[r²SCAN] CuAuSn₆ (C2/m, no. 12): ρλ product along the least favorable axis = 23.3 ×10⁻¹⁶ Ω m²
[r²SCAN] La2ZnRuO6 (R-3): average Bader charge of La = 2.15 e, average Bader charge of Zn = 1.39 e, average Bader charge of Ru = 1.79 e, average Bader charge of O = -1.25 e
[HSE06] Tl₂AcNpSe₄ (P2/m, no. 10): calculated direct band gap = 2.19 eV
[r2SCAN+rVV10] KTcCl5 (P-1): Bader volume averaged over K sites = 21.2 Å³, Bader volume averaged over Tc sites = 12.5 Å³, Bader volume averaged over Cl sites = 28.6 Å³
[r²SCAN] SrMnAsF (P4/nmm, no. 129): E_above_hull = 0.0 meV/atom, E_coh per atom = 4.42 eV atom⁻¹, calculated density = 5.06 g/cc
[r²SCAN] VCuZn (Cmme, no. 67): number of electrons in occupied 3d states per V atom = 4.0, E_F-referenced center of mass of the occupied V 3d partial DOS = -1.56 eV, number of electrons in occupied 3d states per Cu atom = 9.7, E_F-referenced center of mass of the occupied Cu 3d partial DOS = -3.37 eV, number of electrons in occupied 3d states per Zn atom = 10, E_F-referenced center of mass of the occupied Zn 3d partial DOS = -7.96 eV
[r2SCAN+rVV10] PdGeSe₃ (C2/m, no. 12): E(VB) − E(VB−1) = 0.31 eV
[r²SCAN] Ti₆InGe (Amm2, no. 38): Bader volume averaged over Ti sites = 14.3 Å³, Bader volume averaged over In sites = 26.2 Å³, Bader volume averaged over Ge sites = 24.8 Å³
[r2SCAN+rVV10 shifted to the HSE06 gap] Ba₈Sb₅Cl (I4̄, no. 82): n_⊥c (λ = 589 nm) = 4.49, index of refraction for c-polarized light (589 nm) = 4.29
[r2SCAN+rVV10] Tl₂PaBr₆ (P2₁/c, no. 14): E_above_hull = 0.0 meV/atom, E_coh per atom = 3.68 eV atom⁻¹, calculated density = 5.94 g/cc, formation enthalpy with spin-orbit coupling = -1.361 eV atom⁻¹
[r²SCAN] Na2CeSbS4 (P2/m): Bader volume averaged over Na sites = 9.6 Å³, Bader volume averaged over Ce sites = 20.2 Å³, Bader volume averaged over Sb sites = 20.6 Å³, Bader volume averaged over S sites = 32.8 Å³
[r²SCAN] Ba2Zn7In (P-4m2): atomic volume = 23 Å3/atom
[r²SCAN] Ca₂Pd₃PtSi₄ (P4̄m2, no. 115): ρλ product along the least favorable axis = 30.4 ×10⁻¹⁶ Ω m²
[r²SCAN] CaV₂Ga₄ (I4/mmm, no. 139): stiffness coefficient c11 = 177 GPa, stiffness coefficient c12 = 67.0 GPa, stiffness coefficient c13 = 44.4 GPa, stiffness coefficient c33 = 158 GPa, stiffness coefficient c44 = 73.4 GPa, stiffness coefficient c66 = 86.7 GPa
[r²SCAN] NpPt (Cmcm, no. 63): Drude plasma frequency = 4.07 eV, rms electron group velocity at E_F = 4.55 ×10⁵ m/s, resistivity–mean free path product (ρλ) = 14.3 ×10⁻¹⁶ Ω m², min. plasma freq. = 3.49 eV, maximum plasma frequency = 4.63 eV, ρλ product along the best axis = 10.9 ×10⁻¹⁶ Ω m²
[r²SCAN] HfNb₂C₃ (P3̄m1, no. 164): width of the energy range where the principal components of Re ε differ in sign = 0.00 eV, mean ε2 over 800–2500 nm (interband only, no Drude term) = 30
[r²SCAN] type-I clathrate Na₄Si₂₃: unscreened plasma energy of the conduction electrons = 2.45 eV, lowest plasmon excitation energy = 16.19 eV, solar absorptivity of the opaque material = 61 %, luminous transmittance T_lum for a 10 nm thin film = 53 %, mean ε2 over 800–2500 nm (interband only, no Drude term) = 13
[r²SCAN] Rb2Zn5P4 (Cmcm): a-axis electron effective mass = 0.20 m_0, effective electron mass in the c direction = 0.24 m_0, electron m* (∥ b) = 0.28 m_0
[r²SCAN] Sr₂Pd₄AuGe₃ (P4̄m2, no. 115): number of electrons in occupied 4d states per Pd atom = 9.4, E_F-referenced center of mass of the occupied Pd 4d partial DOS = -3.33 eV, number of electrons in occupied 5d states per Au atom = 9.8, E_F-referenced center of mass of the occupied Au 5d partial DOS = -4.45 eV, number of electrons in occupied 4s states per Ge atom = 1.6, E_F-referenced center of mass of the occupied Ge 4s partial DOS = -8.74 eV
[r²SCAN] Ni4InSb (Cmcm): B_0 = 154 GPa
[r2SCAN with spin–orbit coupling] RbBaHgBi (F4̄3m, no. 216): SOC-corrected r2SCAN band gap = 0.61 eV
[r2SCAN+rVV10] C₁₂H₁₁ClN₄O₂ (P1̄, no. 2): formation energy from the elements = -0.1 eV atom⁻¹
[r2SCAN+rVV10] RbCdGeAs₂ (P1̄, no. 2): B/G ratio = 1.56, longitudinal wave velocity = 3.23 km s⁻¹, transverse elastic wave velocity v_t = 1.90 km s⁻¹, average speed of sound = 2.10 km s⁻¹, θ_Debye = 208 K, κ_min = 0.43 W/(m K)
[r2SCAN+U+rVV10] RbK₂MnBr₆ (P2₁/c, no. 14): atomic volume = 33 Å3/atom